Computed values

According to DFT-HSE06, SnGe3STeSe2 (space group Amm2) (remark: doubtful: it includes the strain energy of another functional's geometry) has a total energy minus that of the Pm configuration in which 62% of pairs are unlike of 13.34 meV per atom.